## tetragonal TiCrMn [I4mm]
PBEsol+DMFT results
theoretical VBM–CBM gap: 0.00 eV

## monoclinic TaTiMn4B2 [C2/m], (2+2) SL
DFT (PBEsol) results
net magnetic moment μ: 0.12 μB per atom

## orthorhombic Ag2AsPSe2 [Pmn2_1], (2+2) SL
DFT (r2SCAN) results
avg. distance from As to its 4 NNs: 2.489 Å

## orthorhombic Ti2Cu5Ni5 [Pmma], (2+2) SL
MACE-MPA-0 (machine-learned potential) results
compression modulus: 162 GPa

## tetragonal TaVIr2 [P4/mmm], (1+1) SL
TPSS results
ΔEf: -0.55 eV atom⁻¹

## hexagonal YNi [P6_3/mmc]
DFT (PBEsol) results
ΔEf: -0.33 eV atom⁻¹

## tetragonal MgCdSe2 [I-42d]
hybrid DFT (HSE06) results
atomic volume: 27.6 A^3/atom

## orthorhombic AgGa3AsPSe2 [Pmm2], (1+1) SL
PET-MAD-S 1.6 (machine-learned potential) results
modulus of rigidity (Hill average): 27.33 GPa
VRH-averaged elastic modulus E: 71.32 GPa
ω_max(Γ) of the simulation cell: 354.8 cm-1
Poisson's ratio (Voigt–Reuss–Hill average): 0.305
longitudinal sound velocity vl (polycrystalline): 4.324 km s⁻¹
transverse elastic wave velocity in the polycrystal: 2.292 km s⁻¹

## hexagonal Y2CuAgO4 [P-6m2], (1+1) SL
MACE-MPA-0 (machine-learned potential) results
atomic volume: 16.6 A^3/atom

## orthorhombic HfRuGe [Pnma]
optB86b-vdW results
remark: doubtful: it includes the strain energy of another functional's geometry
ΔEf: -0.68 eV atom⁻¹

## orthorhombic Ca2Pt2Zn [Immm]
DFT (r2SCAN) results
a: 4.219 Å
unit-cell edge length b: 5.688 Å
unit-cell edge length c: 8.689 Å
mass density: 8.531 g/cm^3
nearest-neighbor distance averaged over all atoms: 2.749 Å
avg. distance from Zn to its 4 NNs: 2.573 Å

## orthorhombic SrAuSn2 [Cmcm]
N12 results
average DOS within approximately ±0.4 eV of the Fermi level: 0.361 states/eV per atom